formula; case; functional; remark; oxygen-17 quadrupolar coupling C_Q [MHz]; electric field gradient asymmetry parameter
amorphous InGaZnO4; "O atom (bonded to 2 In, 1 Ga and 1 Zn; 2.50 Å from the defect) at an O vacancy holding two H (charge +2; as one H on metal and a hydroxyl; the missing O was bonded to 2 In, 1 Ga and 1 Zn; nearest metals Ga at 2.0 Å, In at 2.2 Å, Zn at 2.5 Å, In at 2.5 Å and Zn at 3.2 Å)"; r2SCAN; "such values missed their lab check; a learned potential made the glass"; -2.33; 0.75